DFT results

Sr6Si2NF in Fm-3m | r²SCAN+rVV10 (remark: has imaginary modes; without LO-TO splitting) | highest zone-center phonon: 420 cm-1
Ba3CrO6 in Cmc21 | r2SCAN (remark: without LO-TO splitting) | highest zone-center phonon: 917 cm-1
trigonal W₃Te₂Se₂S₂ in No. 156 | r²SCAN+rVV10 (remark: has imaginary modes; without LO-TO splitting) | highest zone-center phonon: 412 cm-1
hexagonal SmAuSn in No. 186 | r2SCAN (remark: without LO-TO splitting) | highest zone-center phonon: 153 cm-1